According to EAM (force field), AlCu$_{2}$Ti$_{3}$ (Pmmn, #59) (remark: doubtful: it relaxed to a cell whose proportions differ from the given one's by over 8%) has a B$_{0}$ of 82 GPa. According to GGA-PBEsol, BrClLi$_{6}$O$_{2}$ (P4/mmm, #123) has a computed largest E$_{g}$ near the Fermi energy of 4.509 eV and a computed energy gap between occupied and unoccupied states of 4.509 eV. According to GGA-PBE, a N atom occupying a C lattice site ($\mathrm{N_{C}}$) in Al$_{2}$CS (R3m, #160) (on 1 of 16 sublattice sites) has a lattice parameter a of 3.447 angstrom, a unit-cell parameter c of 18.18 angstrom, a mean dopant-site bond length (CN = 4) of 2.003 angstrom and a relative change in volume per atom of -0.810 %. According to PBE+D3(BJ), a Sb atom occupying a S lattice site ($\mathrm{Sb_{S}}$) (site 1 of 4) in S$_{8}$TaW$_{3}$ (P$\bar{6}$m2, #187) (4.17% Sb doping) has a lattice parameter a of 3.197 angstrom, a unit-cell parameter c of 24.26 angstrom, a mean dopant-site bond length (CN = 3) of 2.791 angstrom and a relative change in volume per atom of 0.945 %.